Simulation summary

At the PBEsol on HSE06 geometries level, a vanadium-on-Zr substitution in monoclinic ZrO2 [P2_1/c, monoclinic] (charge +2, spin 1/2, about C1 symmetry, nucleus: Zr with 7 O at 2.03 to 2.23 Å, 2.22 Å from the atom with the most spin) (remark: hardly checked against measurements for such a metal; a lower, rearranged state exists; the isotropic part lacks core polarization) shows a ⁹¹Zr dipolar hyperfine term T (A∥ = a_iso + 2T) of -0.40 MHz.

At the HSE06 level, the Si-O pair (Si_Hf–O_i) in HfZrO4 [Pc, monoclinic] (polar orthorhombic phase, Hf and Zr in alternate (001) planes, charge -1, spin 1/2, about C1 symmetry, nucleus: Zr with 8 O at 2.13 to 2.45 Å, 2.29 Å from the atom with the most spin) (remark: this charge is never the stable one; the isotropic part lacks core polarization) shows a ⁹¹Zr dipolar hyperfine term T (A∥ = a_iso + 2T) of 0.75 MHz.